Simulation summary

- monoclinic HfO2 (P21/c), Nb on Hf's site next to interstitial F, charge +1, spin 1/2, about C1 symmetry, nucleus: Hf with 7 O at 2.05 to 2.26 Å, 3.01 Å from the atom with the most spin: r2SCAN on HSE06 geometries (remark: the isotropic part lacks core polarization) isotropic hyperfine coupling constant of ¹⁷⁷Hf -5.89 MHz, dipolar ¹⁷⁷Hf hyperfine coupling constant T (A∥ = a_iso + 2T) -0.26 MHz
- zircon-type HfSiO4, silicon–vacancy defect pair (SiHf–VHf), charge -1, spin 1/2, about C1 symmetry, nucleus: Hf with 8 O at 1.98 to 2.36 Å, 2.36 Å from the atom with the most spin: r2SCAN on HSE06 geometries (remark: the isotropic part lacks core polarization) isotropic hyperfine coupling constant of ¹⁷⁷Hf -11.7 MHz, dipolar ¹⁷⁷Hf hyperfine coupling constant T (A∥ = a_iso + 2T) -0.50 MHz
- ordered Hf0.5Zr0.5O2 (Pc, No. 7), fluorine–nitrogen defect pair (FO–NO), polar orthorhombic phase, Hf and Zr in alternate (001) planes, charge -1, spin 1/2, on the O site with 1 Hf and 2 Zr at a mean 2.11 Å and the O site with 2 Hf and 2 Zr at a mean 2.19 Å, about C1 symmetry, nucleus: Hf with 7 O at 2.06 to 2.23 Å, 3.38 Å from the atom with the most spin: HSE06 (remark: hardly checked against measurements for such a metal; the isotropic part lacks core polarization) isotropic hyperfine coupling constant of ¹⁷⁷Hf 25.4 MHz, dipolar ¹⁷⁷Hf hyperfine coupling constant T (A∥ = a_iso + 2T) -0.84 MHz